DFT results

wurtzite GaN with Sb on 8.33% of the cation sites, stress-free, one quasi-random Ga44Sb4N48 cell by r2SCAN+rVV10 (remark: this method missed its lab check) → optical dielectric constant normal to the c-axis 6.12, out-of-plane optical dielectric constant (parallel to c) 6.43
octafluorocyclobutane adsorbed on bare bixbyite Y2O3(111), molecularly adsorbed at 0.52 per nm² by r2SCAN+rVV10 → total Bader charge summed over the adsorbate atoms, net of nuclear charge -0.06 e, adsorption-induced vacuum level shift -0.33 eV
free-standing (010) slab of polar orthorhombic (Pca21) HfO₂ with 6 cation layers, polar direction c, strained -1.5% along both in-plane directions, no surface passivation by r2SCAN+rVV10 (remark: this method missed its lab check) → cation interlayer relaxation Δd_1,2 vs. bulk (counted from the surface inward, top and bottom averaged) 10.4 %, cation interlayer relaxation Δd_2,3 vs. bulk (counted from the surface inward, top and bottom averaged) -0.3 %, cation interlayer relaxation Δd_3,4 vs. bulk (counted from the surface inward, top and bottom averaged) 0.2 %
complex formation in water (SO₄²⁻ + [Co(H₂O)₆]³⁺ ⇌ [Co(SO₄)(H₂O)₅]⁺ + H₂O), ligand, in any protonation state: sulfate by LC-ωPBE-D3(BJ)/SMD//B3LYP-D4 with no outer waters (remark: the same calculation in ωB97M-V/SMD missed its lab check; the method's mean absolute error on like measurements is 8.8 log units) → log stability constant (log₁₀ K) at 25 °C 20.2
(100)-oriented β-ZrF₄ surface, reaction Zr(THF)* + THF(g) → Zr(THF)2* at a top Zr atom (originally bonded to 6 F), surface unit cell of 1.54 nm² by RPBE//r2SCAN+rVV10 (remark: not checked against measurements) → ligand uptake energy (negative = exothermic) 0.41 eV
cleavage of the Si–H bond in the SiH(SiH₃)₂–H cluster model of silicon by F⁻ in aqueous solution, explicit solvation by 3 further H2O, 1 mol dm⁻³ etchant, by an associative mechanism by ωB97M-V/SMD//B3LYP-D4 (remark: this method missed its lab check) → ΔE_elec of the reactant complex vs. separated reactants -21.3 kJ mol⁻¹, electronic energy of the Si–F bond-forming first transition state with respect to the separated reactants 2.2 kJ mol⁻¹, electronic energy of the adduct intermediate relative to the separated reactants -8.1 kJ mol⁻¹, electronic energy of transition state 2, where the silicon–hydrogen bond breaks and hydrogen is transferred, relative to infinitely separated reactants 64.3 kJ mol⁻¹, electronic energy of the post-reaction complex with respect to the separated reactants -48.1 kJ mol⁻¹
gaseous RuMe(CO)⁺, triplet, cation of: carbonyl(methyl)ruthenium by PBE0-D3(BJ)//ωB97X-D3(BJ) (remark: the singlet is spin-contaminated, so the true gap is probably about twice this) → singlet–triplet electronic energy gap (E_S − E_T) 0.36 eV
MgCl2(10-14), reaction Mg* + 2 Cl* + CF3COOH(g) → Mg vacancy + MgCl(CF3COO)(g) + HCl(g) at a top Mg atom (originally bonded to 5 Cl), 1.56 nm² cell by rev-vdW-DF2//r2SCAN+rVV10 (remark: r2SCAN+rVV10 missed its lab check on which materials etch) → overall energy of reaction per atom etched 2.84 eV
polar Pca2₁ phase of HfO₂ with 6.25 cat.% In and 6.25 cat.% Ta, zero pressure, one Hf₂₈In₂Ta₂O₆₄ SQS by r2SCAN meta-GGA → direction-averaged clamped-strain static permittivity 22.1, static dielectric tensor component ε_11 at fixed strain, with 1 along the long axis a 19.5, b-axis static k value at fixed strain 24.2, ε_c at fixed strain (static, polar axis) 22.6
H₂O adsorbed on the Mo/N-terminated (001) surface of β-Mo₂N by RPBE//rev-vdW-DF2 (remark: the same calculation in rev-vdW-DF2 missed its lab check) → adsorption energy ΔE_ads (exothermic negative) -0.35 eV
adsorbed CHCHC on Ir(211) by rev-vdW-DF2 → closest C(ads)–Ir(surf) contact 2.00 Å, longest intra-adsorbate C-C bond length 1.45 Å, r(C–H) within the adsorbate 1.10 Å
nickel (111) surface, bare before adsorption, with 19.2 × 10¹⁴ Cl atoms/cm² adsorbed, removal of one surface atom as NiCl2(g), surface unit cell of 0.62 nm² by RPBE//r2SCAN+rVV10 (remark: not checked against measurements; a lower structure may exist; a rebuilt layer, which a real surface needn't reach; an upper bound; its electronic state is in doubt) → removal energy at the easiest site found, with any ligands taken from the surface 0.21 eV
the gas-phase reaction H2O → OH + H by ωB97M(2)//PBE0-D3(BJ) (remark: not checked against measurements) → reaction enthalpy Δ_rH at T = 298 K 493.4 kJ mol⁻¹
a-InGaO (In:Ga = 1:1), In atom (neighbours O at 2.07, 2.10, 2.15, 2.21 and 2.21 Å; nearest metal Ga at 3.15 Å; 2.45 Å from the defect) at an O vacancy (charge +1; the missing O was bonded to 3 In and 1 Ga; nearest metals Ga at 2.1 Å, In at 2.1 Å, In at 2.3 Å, In at 2.5 Å and Ga at 3.3 Å) by LAK on r2SCAN geometries (remark: a learned potential made the glass; this form is never the stable one in HSE06) → integrated s spin density within the atom's PAW sphere 0.005 electrons, n_p↑ − n_p↓ within the atomic PAW sphere -0.001 electrons, d-orbital spin population in the atom's PAW sphere 0.001 electrons
coherent epitaxial Pb layer on clean ZrN(100) by DFT (PBEsol) (remark: the same calculation in r2SCAN+rVV10 missed its lab check on wetting; the program warned about an electronic state; a layer relaxed to another structure in this method) → energy per atom to add ML 3, referenced to strain-free bulk metal 0.04 eV
amorphous InGaZnO_x (In/Ga/Zn molar ratio 10/1/1), In atom (bonded to 5 O at 2.04 to 2.17 Å), quenched sample no. 2, free of defects by r2SCAN meta-GGA (remark: such values missed their lab check, which had only other elements; a learned potential made the glass) → ¹¹⁵In NQCC (C_Q) 159 MHz, asymmetry parameter of the nuclear quadrupole interaction 0.68
otherwise clean Si(001)-2×1 with one C atom substituted at the nearest equivalent top-layer site that is not bonded to the site, reaction SiH2* → SiH* + H* (decomposition of an adsorbed fragment; the group's H moves to a surface Si atom that is bonded to its site) bridging neighbouring atoms of two dimers in one row (Si and Si), surface cell area 2.36 nm² by rev-vdW-DF2//r2SCAN+rVV10 (remark: r2SCAN+rVV10 missed its lab check on barriers; a state with two lone dangling bonds may have a lower, spin-polarized form) → ΔE‡ 0.68 eV, reverse activation energy 0.81 eV
(110) face of silicon capped with chlorine atoms, neutral Sn atom on Si's site, surface cell area 1.25 nm² by HSE06-D3(BJ)//r2SCAN+rVV10 (remark: r2SCAN+rVV10 missed its lab check; includes the strain of a crowded layer) → E_seg (layer 6 → top layer), negative if favorable 0.27 eV, segregation energy from the sixth atomic layer to the second atomic layer, negative if favourable 0.02 eV, E_seg (layer 6 → layer 3), negative if favorable -0.03 eV, E_seg, 6th → 4th layer (negative if favorable) -0.03 eV
free-standing Hf₀.₅Zr₀.₅O₂ slab (parent phase: monoclinic P21/c, orientation: (111), cation layers: 5), clean (2×1) slab, Hf planes alternating with Zr planes by one-shot HSE06 on r2SCAN+rVV10 orbitals and geometries (remark: this method missed its lab check; the k-mesh can miss a band edge) → IE from the bulk valence band edge (two-face mean) 8.00 eV
gas-phase reaction WF6 + Si(OCH3)(OSiH3)3 → W(OSi(OSiH3)3)F5 + CH3F, second reactant: a molecular model of a methoxy group; surface modeled: silica by ωB97X-D3(BJ) → ΔS‡(298 K, 1 bar) relative to separated reactants on the singlet surface -200.0 J/(mol K), ZPE(TS) − ΣZPE(isolated reactants) for the singlet path 0.9 kJ mol⁻¹
selenium–osmium neutral-atom pair in isolation, lowest-lying state found, unrestricted orbitals by scalar-relativistic r2SCAN → spin-squared expectation value ⟨S²⟩ at 0.35 Å 2.01, spin-squared expectation value ⟨S²⟩ at 0.4 Å 2.01, spin-squared expectation value ⟨S²⟩ at 0.45 Å 2.04, spin-squared expectation value ⟨S²⟩ at 0.5 Å 2.03, spin-squared expectation value ⟨S²⟩ at 0.6 Å 2.01, spin-squared expectation value ⟨S²⟩ at 0.7 Å 2.01
amorphous Ga-Zn oxide (Ga:Zn = 1:5), O atom (bonded to 3 Zn; 3.86 Å from the defect) at an O vacancy (charge +2; the missing O was bonded to 4 Zn; nearest metals Zn at 1.9 Å, Zn at 2.4 Å, Zn at 2.7 Å, Zn at 2.8 Å and Ga at 3.1 Å) by r2SCAN meta-GGA (remark: such values missed their lab check; a learned potential made the glass; includes a lasting rearrangement of the glass) → ¹⁷O C_Q 4.86 MHz, asymmetry parameter of the nuclear quadrupole interaction 0.20
monoclinic P21/c ZrO₂ co-doped with In (6.25%) and Nb (6.25%) on the cation sublattice, zero pressure, one Zr₂₈In₂Nb₂O₆₄ SQS by HSE06 hybrid DFT (remark: not checked against measurements) → calculated E_gap (counting any defect levels) 4.68 eV
H/Si(100)-(2×1) at 1 ML coverage (one H on each dimerized Si), band of the Si-H stretch of SiH bonded to three Si (one mode per cell) at the reacting site before the step Si-H* + HfCl4 → Si-Cl* + HfHCl3, 1.2 nm² supercell by DFT (PBEsol) → mean length of the bonds involved in the stretch 1.506 Å
interstitial O at the tetragonal MoSi₂(110)/Si-terminated 3C-SiC(111) coincidence interface, areal solute density 1/0.71 nm⁻², commensurate 4:9 surface cells, θ = 0.1°, ε(SiC) = -2%, -2.3% by RPBE (remark: the same calculation in r2SCAN missed its lab check; an idealized interface, with no sites tried inside the SiC) → effect of solute on work of separation, per solute atom, Rice-Wang (positive = cohesion-enhancing, negative = embrittling), MoSi₂-side fracture surface carrying the solute -0.43 eV
Si₂H₆* + Br* → SiH₃SiH₂* + HBr* on Si-terminated Mo₃Si(110) by harmonic transition-state theory on r2SCAN+rVV10//rev-vdW-DF2 (remark: the same calculation in rev-vdW-DF2 missed its lab check on barriers; an adsorbate has partly split) → lg(k_f/s⁻¹) at 200 °C, site-normalised, unit coverages 3.5, lg(k_f/s⁻¹) at 300 °C, site-normalised, unit coverages 5.3, lg(k_f/s⁻¹) at 400 °C, site-normalised, unit coverages 6.7, log10 k_b (s⁻¹ per site, unit coverages) at 300 °C 9.6
CH₃C adlayer on the N-terminated ε-TaN(10-11) surface, 1.12 nm² surface supercell by RPBE//rev-vdW-DF2 (remark: not checked against measurements; the surface itself rearranges; a forced packing, past saturation) → E_form per adsorbate (mean, 11.6 nm⁻², reference states CH₄(g), H₂(g)) 3.51 eV
Rh (#225), substitutional silicon impurity by RPBE on r2SCAN geometries (remark: not checked against measurements) → Si defect formation energy (reference: elemental bulk Si) -1.30 eV
a parallel bilayer of InSe sliding from AbbA BccB to AbbA CaaC stacking, under a vertical pressure of 8 GPa, sites lettered from the bottom, anions in capitals by optB86b-vdW (remark: the same calculation in r2SCAN+rVV10 missed its lab check; sensitive to the choice of valence shells) → shear domain wall thickness in the FK model 1.40 nm
gas-phase electron–RhH(PF₃)₄ collision process yielding the Rh(PF₃)₄⁺ fragment ion, a neutral H atom and 2 free electrons by ωB97M-V//ωB97X-D3(BJ) (remark: not checked against measurements) → 0 K thermochemical threshold energy 10.07 eV
α-SnO, substitutional arsenic impurity at the tin site by DD-RSH-CAM → distance between As and its nearest neighbor O in the +1 charge state 1.91 Å, As displacement from the ideal lattice site, charge state +1 0.34 Å
Au3 Zn1 (#64), structure relaxed with r2SCAN, axes chosen so that a > b > c by LAK + Boltzmann transport with a constant mean free path (remark: the same calculation in r2SCAN missed its lab check) → ordinary R_H (B ∥ a, B → 0, 295 K) 0.605 ×10⁻¹⁰ m³/C, ordinary Hall effect (OHE) coefficient in a weak b-axis magnetic field at 295 K (negative for electrons) 2.67 ×10⁻¹⁰ m³/C, low-field ordinary R_H (295 K, H ∥ c) 2.07 ×10⁻¹⁰ m³/C, direction-averaged ordinary low-field Hall coefficient R_H at 295 K (negative for electrons) 1.78 ×10⁻¹⁰ m³/C